Computed values

Ba₄PbAt₄ in C2/m, no. 12 | PET-MAD-S 1.6 (machine-learned potential) | formation energy: -1.59 eV/atom